Bi2Se3 (P21/m), (100) surface, 7.2 Å film | optB86b-vdW | ionization potential 5.75 eV
CsBH4 (F-43m), (001) surface, 14.4 Å film | HLE16 | ionization potential 7.63 eV
WMoVSe6, 2D sheet | r2SCAN+rVV10 | ionization potential 5.57 eV
ordered In0.6Al0.4As0.2Sb0.8 (C2), (100) surface, 5.0 Å film | HISS | ionization potential 5.13 eV
LaNiSb (P63/mmc), (11-20) surface, 6.5 Å film | HSE06 hybrid DFT (remark: doubtful: this k-mesh is coarse for a metal) | ionization potential 3.74 eV
tetragonal GeO2, (100) surface, 6.6 Å film | DFT (PBEsol) | ionization potential 8.48 eV
BaAg2SiSe2Te2 (C2), (100) surface, 11.0 Å film | HISS (remark: doubtful: the cells may differ in a second way, such as a distortion that only some of them made, so their differences needn't come from the stated change) | ionization potential 5.86 eV
YInSe2 (R3m), (11-20) surface, 8.1 Å film | DFT (PBEsol) | ionization potential 4.48 eV
CuCd2InS4 (I-42m), (100) surface, 8.5 Å film | HSE06 hybrid DFT | ionization potential 5.62 eV
Mg2HgSe3 (Cc), (010) surface, 6.4 Å film | MVS | ionization potential 6.40 eV
AuTlBr4 (C2/m), 2D sheet, 4 layers | rVV10 | ionization potential 6.79 eV
Ba3In2Bi4, (010) film, about 7 Å thick (on the ordered crystal's own axes) | DFT (PBEsol) | ionization potential 3.46 eV
BiSF (P3m1), 2D sheet, 2 layers | r2SCAN+rVV10 (remark: doubtful) | ionization potential 7.27 eV
YbBr2 (Pbcn), (010) surface, 8.1 Å film | r2SCAN meta-GGA | ionization potential 3.35 eV
SrTiN2 (P4/nmm), (100) surface, 9.6 Å film | HSE12+SOC | ionization potential 4.15 eV
USb2O6 (C2/m), 2D sheet, 2 layers | r2SCAN+D4 | ionization potential 6.18 eV